{"formula": "the reactant complex of the gas-phase protolysis Co(acac)2 + CH3OH → Co(CH3O)(acac) + Hacac", "case": "quartet; Hacac: acetylacetone (enol), acac: acetylacetonate", "xc": "r²SCAN-D4//ωB97X-D3(BJ)", "remark": "not checked against measurements", "relative enthalpy ΔH at 298 K (isolated reactants taken as zero) [kJ mol⁻¹]": -30.7}